{"compound": "amorphous Ga-Zn oxide (Ga:Zn = 5:1)", "system": "Ga atom (bonded to 4 O; 2.71 Å from the defect) at an O vacancy holding two H (charge 0; as two H on metals; the missing O was bonded to 3 Ga; nearest metals Ga at 1.7 Å, Ga at 1.9 Å, Ga at 2.1 Å, Zn at 2.9 Å and Ga at 3.0 Å)", "method": "LAK on r2SCAN geometries", "remark": "such values missed their lab check; a learned potential made the glass", "quadrupole coupling C_Q of ⁷¹Ga [MHz]": -8.7}
{"compound": "a-In-Ga-O (cation ratio In:Ga = 1:2)", "system": "Ga atom (bonded to 5 O; 3.64 Å from the defect) at an O vacancy (charge +2; the missing O was bonded to 1 In and 2 Ga; nearest metals Ga at 2.4 Å, In at 2.5 Å, Ga at 2.5 Å, In at 3.1 Å and Ga at 3.6 Å)", "method": "HSE06 on r2SCAN geometries", "remark": "such values missed their lab check; a learned potential made the glass; includes a lasting rearrangement of the glass", "quadrupole coupling C_Q of ⁷¹Ga [MHz]": 15.8}
{"compound": "amorphous In-Ga oxide (In:Ga = 2:1)", "system": "Ga atom (bonded to 4 O; 3.78 Å from the defect) at an O vacancy with one H 2.6 Å away (charge -1; as H on metal; the missing O was bonded to 3 In and 1 Ga; the metals nearest to the vacant site are In at 1.7 Å, Ga at 2.2 Å, In at 2.2 Å, Ga at 2.5 Å and Ga at 3.5 Å)", "method": "LAK on r2SCAN geometries", "remark": "such values missed their lab check; a learned potential made the glass; metals trap two of the electrons, and in HSE06 such forms are almost never as stable as charge +1", "quadrupole coupling C_Q of ⁷¹Ga [MHz]": 17.4}
{"compound": "amorphous 1:4:1 indium-gallium-zinc oxide", "system": "Ga atom (bonded to 4 O at 1.80 to 1.98 Å), quenched, defect-free, sample ID 6", "method": "LAK on r2SCAN geometries", "remark": "such values missed their lab check; a learned potential made the glass", "quadrupole coupling C_Q of ⁷¹Ga [MHz]": 28.8}
{"compound": "amorphous Ga-Zn oxide (Ga:Zn = 2:1)", "system": "Ga atom (bonded to 4 O; 3.41 Å from the defect) at interstitial H (charge -1; as H on metal; nearest metals Ga at 1.6 Å, Ga at 3.3 Å, Ga at 3.4 Å, Ga at 3.5 Å and Ga at 3.5 Å)", "method": "HSE06 on r2SCAN geometries", "remark": "such values missed their lab check; a learned potential made the glass; usually not the lowest form at this charge", "quadrupole coupling C_Q of ⁷¹Ga [MHz]": -25.8}
{"compound": "a-In-Ga-O (cation ratio In:Ga = 3:1)", "system": "Ga atom (neighbours O at 1.82, 1.85 and 1.86 Å; H at 1.56 Å; nearest metal Ga at 3.01 Å; 1.56 Å from the defect) at an O vacancy holding two H (charge +2; as one H on metal and a hydroxyl; the missing O was bonded to 2 In and 2 Ga; nearest metals Ga at 1.8 Å, In at 2.4 Å, Ga at 2.4 Å, In at 2.4 Å and Ga at 3.4 Å)", "method": "HSE06 on r2SCAN geometries", "remark": "such values missed their lab check; a learned potential made the glass", "quadrupole coupling C_Q of ⁷¹Ga [MHz]": 17.1, "field-gradient asymmetry η": 0.83}
{"compound": "amorphous Ga2O3", "system": "Ga atom (bonded to 4 O; 3.27 Å from the defect) at an O vacancy holding two H (charge +2; as one H on metal and a hydroxyl; the missing O was bonded to 3 Ga; nearest metals Ga at 1.8 Å, Ga at 1.9 Å, Ga at 2.3 Å, Ga at 3.0 Å and Ga at 3.7 Å)", "method": "LAK on r2SCAN geometries", "remark": "such values missed their lab check; a learned potential made the glass", "quadrupole coupling C_Q of ⁷¹Ga [MHz]": 12.0}
{"compound": "amorphous 1:2:1 indium-gallium-zinc oxide", "system": "Ga atom (bonded to 5 O; 2.79 Å from the defect) at interstitial H (charge -1; as a hydroxyl; nearest metals Ga at 2.5 Å, Ga at 2.5 Å, Ga at 2.8 Å, In at 2.8 Å and In at 3.0 Å)", "method": "HSE06 on r2SCAN geometries", "remark": "such values missed their lab check; a learned potential made the glass; it may ionize in a larger cell; metals trap two of the electrons, and in HSE06 such forms are almost never as stable as charge +1; includes a lasting rearrangement of the glass; the sign means little, as η is near 1", "quadrupole coupling C_Q of ⁷¹Ga [MHz]": -38.2}
{"compound": "a-In-Ga-O (cation ratio In:Ga = 1:1)", "system": "Ga atom (bonded to 4 O at 1.84 to 1.89 Å), quenched, defect-free, sample ID 6", "method": "r2SCAN with semicore states", "remark": "such values missed their lab check; a learned potential made the glass", "quadrupole coupling C_Q of ⁷¹Ga [MHz]": 18.9}
{"compound": "amorphous In-Ga oxide (In:Ga = 1:5)", "system": "Ga atom (neighbours O at 1.83, 1.86, 1.91 and 1.93 Å; nearest metal Ga at 2.72 Å; 2.26 Å from the defect) at an O vacancy (charge +2; the missing O was bonded to 3 Ga; nearest metals Ga at 1.8 Å, Ga at 2.3 Å, Ga at 2.4 Å, Ga at 2.5 Å and In at 3.5 Å)", "method": "LAK on r2SCAN geometries", "remark": "such values missed their lab check; a learned potential made the glass", "quadrupole coupling C_Q of ⁷¹Ga [MHz]": 32.7, "field-gradient asymmetry η": 0.39}
{"compound": "amorphous 3:1:1 indium-gallium-zinc oxide", "system": "Ga atom (bonded to 5 O at 1.89 to 2.03 Å), quenched, defect-free, sample ID 6", "method": "LAK on r2SCAN geometries", "remark": "such values missed their lab check; a learned potential made the glass", "quadrupole coupling C_Q of ⁷¹Ga [MHz]": 17.9}
{"compound": "amorphous 2:3:1 indium-gallium-zinc oxide", "system": "Ga atom (bonded to 4 O; 2.41 Å from the defect) at interstitial H (charge -1; as a hydroxyl; nearest metals Ga at 2.4 Å, Ga at 2.8 Å, Zn at 2.8 Å, In at 2.9 Å and In at 3.1 Å)", "method": "LAK on r2SCAN geometries", "remark": "such values missed their lab check; a learned potential made the glass; it may ionize in a larger cell; metals trap two of the electrons, and in HSE06 such forms are almost never as stable as charge +1; includes a lasting rearrangement of the glass", "quadrupole coupling C_Q of ⁷¹Ga [MHz]": 15.1}
{"compound": "amorphous InGaZnO4 cooled from the melt at 3 K/ps", "system": "Ga atom (with a share of the trapped electrons; neighbours O at 1.83, 1.84 and 1.93 Å; nearest metal Ga at 2.35 Å; 1.66 Å from the defect) at an O vacancy holding one H (charge -1; as H on metal; the missing O was bonded to 3 Ga; nearest metals Ga at 1.7 Å, Ga at 2.0 Å, Ga at 2.2 Å, Ga at 3.0 Å and Zn at 3.3 Å)", "method": "HSE06 on r2SCAN geometries", "remark": "such values missed their lab check; a learned potential made the glass; metals trap two of the electrons, and in HSE06 such forms are almost never as stable as charge +1", "quadrupole coupling C_Q of ⁷¹Ga [MHz]": 19.4, "field-gradient asymmetry η": 0.72}
{"compound": "amorphous 1:1:2 indium-gallium-zinc oxide", "system": "Ga atom (bonded to 4 O; 3.84 Å from the defect) at an O vacancy (charge +2; the missing O was bonded to 4 Zn; nearest metals Zn at 2.2 Å, Zn at 2.5 Å, Zn at 2.6 Å, Ga at 3.3 Å and Ga at 3.6 Å)", "method": "r2SCAN", "remark": "such values missed their lab check; a learned potential made the glass", "quadrupole coupling C_Q of ⁷¹Ga [MHz]": -12.6, "field-gradient asymmetry η": 0.47}
{"compound": "amorphous 3:2:1 indium-gallium-zinc oxide", "system": "Ga atom (bonded to 4 O at 1.83 to 1.90 Å), quenched, defect-free, sample ID 3", "method": "LAK on r2SCAN geometries", "remark": "such values missed their lab check; a learned potential made the glass", "quadrupole coupling C_Q of ⁷¹Ga [MHz]": -17.5}
{"compound": "amorphous 1:3:2 indium-gallium-zinc oxide", "system": "Ga atom (bonded to 4 O; 3.89 Å from the defect) at an O vacancy (charge 0; the missing O was bonded to 3 Ga; nearest metals Ga at 1.6 Å, Ga at 2.5 Å, Zn at 2.6 Å, Ga at 2.6 Å and Ga at 3.3 Å)", "method": "r2SCAN", "remark": "such values missed their lab check; a learned potential made the glass", "quadrupole coupling C_Q of ⁷¹Ga [MHz]": 17.0, "field-gradient asymmetry η": 0.52}